Simulation summary

Calculations on a Ga atom (bonded to 5 O at 1.89 to 2.07 Å) in amorphous Ga2O3 (defect-free, quenched sample 7) with r2SCAN (remark: such values missed their lab check; a learned potential made the glass) yield a gallium-71 quadrupolar coupling C_Q of -17.0 MHz and an EFG asymmetry parameter η of 0.59.

With r2SCAN, we obtain for a Ga atom (bonded to 5 O; 3.56 Å from the defect) at interstitial H (charge +1; as a hydroxyl; nearest metals Ga at 2.5 Å, In at 2.6 Å, Ga at 2.7 Å, Ga at 2.8 Å and In at 3.2 Å) in amorphous In-Ga oxide (In:Ga = 1:2) (remark: such values missed their lab check; a learned potential made the glass) a gallium-71 quadrupolar coupling C_Q of 14.6 MHz and an EFG asymmetry parameter η of 0.43.

Calculations on a Ga atom (bonded to 4 O; 2.95 Å from the defect) at an O vacancy (charge +2; the missing O was bonded to 1 In and 2 Ga; nearest metals Ga at 1.7 Å, In at 2.4 Å, Ga at 2.9 Å, Ga at 3.0 Å and In at 3.4 Å) in amorphous phase of In-Ga-Zn-O with 3:2:1 cation stoichiometry with r2SCAN (remark: such values missed their lab check; a learned potential made the glass; includes a lasting rearrangement of the glass) yield a gallium-71 quadrupolar coupling C_Q of 19.4 MHz and an EFG asymmetry parameter η of 0.35.

With HSE06 on r²SCAN geometries, we obtain for a Ga atom (bonded to 5 O at 1.82 to 2.25 Å) in amorphous Ga-Zn oxide (Ga:Zn = 5:1) (defect-free, quenched sample 8) (remark: such values missed their lab check; a learned potential made the glass) a gallium-71 quadrupolar coupling C_Q of -26.2 MHz.

Calculations on a Ga atom (bonded to 4 O at 1.81 to 1.86 Å) in amorphous phase of In-Ga-Zn-O with 1:2:1 cation stoichiometry (defect-free, quenched sample 5) with HSE06 on r²SCAN geometries (remark: such values missed their lab check; a learned potential made the glass) yield a gallium-71 quadrupolar coupling C_Q of -11.0 MHz.

With r2SCAN, we obtain for a Ga atom (bonded to 5 O at 1.85 to 1.98 Å) in a-GaZnO (Ga:Zn = 2:1) (defect-free, quenched sample 5) (remark: such values missed their lab check; a learned potential made the glass) a gallium-71 quadrupolar coupling C_Q of 28.4 MHz and an EFG asymmetry parameter η of 0.37.

With HSE06 on r²SCAN geometries, we obtain for a Ga atom (bonded to 4 O; 2.80 Å from the defect) at interstitial H (charge -1; as H on metal; nearest metals In at 1.9 Å, In at 2.1 Å, Ga at 2.8 Å, In at 3.0 Å and Ga at 3.0 Å) in amorphous In-Ga-Zn oxide (In:Ga:Zn = 1:4:1) (remark: such values missed their lab check; a learned potential made the glass; usually not the lowest form at this charge) a gallium-71 quadrupolar coupling C_Q of 11.5 MHz.

Calculations on a Ga atom (bonded to 4 O; to 5 O without the defect; 2.77 Å from the defect) at interstitial H (charge +1; as a hydroxyl; nearest metals Ga at 2.3 Å, Ga at 2.6 Å, Ga at 2.8 Å, Ga at 2.8 Å and Ga at 2.8 Å) in a-InGaO (In:Ga = 1:5) with LAK on r²SCAN geometries (remark: such values missed their lab check; a learned potential made the glass) yield a gallium-71 quadrupolar coupling C_Q of 12.0 MHz.

Calculations on a Ga atom (bonded to 5 O; 3.66 Å from the defect) at an O vacancy with one H 2.7 Å away (charge -1; as H on metal; the missing O was bonded to 1 In and 3 Zn; the metals nearest to the vacant site are Zn at 1.6 Å, Zn at 1.8 Å, In at 2.0 Å, Zn at 2.2 Å and Zn at 3.1 Å) in amorphous phase of In-Ga-Zn-O with 5:1:6 cation stoichiometry with HSE06 on r²SCAN geometries (remark: such values missed their lab check; a learned potential made the glass; it may ionize in a larger cell; metals trap two of the electrons, and in HSE06 such forms are almost never as stable as charge +1) yield a gallium-71 quadrupolar coupling C_Q of -22.9 MHz.

Calculations on a Ga atom (bonded to 5 O at 1.85 to 2.18 Å) in a-InGaO (In:Ga = 2:1) (defect-free, quenched sample 5) with HSE06 on r²SCAN geometries (remark: such values missed their lab check; a learned potential made the glass) yield a gallium-71 quadrupolar coupling C_Q of 20.3 MHz.

With HSE06 on r²SCAN geometries, we obtain for a Ga atom (with a share of the trapped electrons; neighbours O at 1.90, 1.91 and 1.91 Å; nearest metal Ga at 2.54 Å; 1.88 Å from the defect) at an O vacancy (charge 0; the missing O was bonded to 3 Ga; nearest metals Ga at 1.5 Å, Ga at 1.9 Å, Ga at 2.1 Å, Zn at 3.2 Å and Zn at 3.6 Å) in a-GaZnO (Ga:Zn = 1:1) (remark: such values missed their lab check; a learned potential made the glass; includes a lasting rearrangement of the glass) a gallium-71 quadrupolar coupling C_Q of -23.7 MHz and an EFG asymmetry parameter η of 0.49.

With HSE06 on r²SCAN geometries, we obtain for a Ga atom (neighbours O at 1.83, 1.84, 2.00 and 2.18 Å; H at 1.63 Å; nearest metal Ga at 2.93 Å; 1.63 Å from the defect) at an O vacancy holding two H (charge 0; as two H on metals; the missing O was bonded to 2 Ga and 1 Zn; nearest metals Zn at 1.7 Å, Ga at 2.3 Å, Ga at 2.3 Å, Zn at 3.4 Å and Ga at 3.4 Å) in a-GaZnO (Ga:Zn = 1:2) (remark: such values missed their lab check; a learned potential made the glass) a gallium-71 quadrupolar coupling C_Q of 20.6 MHz and an EFG asymmetry parameter η of 0.84.

Calculations on a Ga atom (bonded to 4 O at 1.82 to 1.89 Å) in amorphous phase of In-Ga-Zn-O with 5:1:3 cation stoichiometry (defect-free, quenched sample 6) with r2SCAN (remark: such values missed their lab check; a learned potential made the glass) yield a gallium-71 quadrupolar coupling C_Q of 21.0 MHz and an EFG asymmetry parameter η of 0.49.

Calculations on a Ga atom (bonded to 4 O; 2.55 Å from the defect) at interstitial H (charge -1; as a hydroxyl; nearest metals Ga at 2.6 Å, Ga at 2.7 Å, In at 2.9 Å, Ga at 3.0 Å and Ga at 3.4 Å) in amorphous InGaZnO4 with r2SCAN (remark: such values missed their lab check; a learned potential made the glass; metals trap two of the electrons, and in HSE06 such forms are almost never as stable as charge +1; includes a lasting rearrangement of the glass; the sign means little, as η is near 1) yield a gallium-71 quadrupolar coupling C_Q of 24.6 MHz and an EFG asymmetry parameter η of 0.90.

Calculations on a Ga atom (bonded to 4 O at 1.84 to 1.96 Å) in amorphous phase of In-Ga-Zn-O with 2:3:1 cation stoichiometry (defect-free, quenched sample 3) with HSE06 on r²SCAN geometries (remark: such values missed their lab check; a learned potential made the glass) yield a gallium-71 quadrupolar coupling C_Q of -24.7 MHz.